Calculated properties

At the r2SCAN+rVV10 level, XeF2/chlorinated rutile-TiO2(110) (Cl_t 2.6 nm⁻², Cl_br 2.6 nm⁻²) (non-dissociative adsorption, θ = 0.87 nm⁻²) (remark: not checked against measurements; depends on the slab's thickness; at best metastable, as a reacted form is lower in r2SCAN+rVV10) shows a binding energy to the surface (negative if bound) of -1.09 eV.
At the ωB97M-V//r2SCAN+rVV10 level, CHF3 adsorbed on a free monolayer of MoS2, with one top S in 16 missing (coverage 0.72 per nm², intact) (remark: not checked against measurements) shows a binding energy to the surface (negative if bound) of -0.25 eV.
According to rev-vdW-DF2//r2SCAN+rVV10, Mo(CO)6 adsorbed on Si(100)-(2×1), with one OH and one H on each dimer, and every OH on the same side of the row (coverage 0.85 per nm², intact) (remark: not checked against measurements) has a binding energy to the surface (negative if bound) of -0.39 eV.
According to r2SCAN+rVV10//rev-vdW-DF2, SiH3N(CH3)2(ads) on (Ni,Si)-terminated NiSi(111) (Si precoverage = 2.6 atoms/nm²) (supercell area of 1.16 nm²) (remark: the same calculation in rev-vdW-DF2 missed its lab check on clean surfaces) has a ΔE_ads (negative for stable adsorption) of -1.01 eV.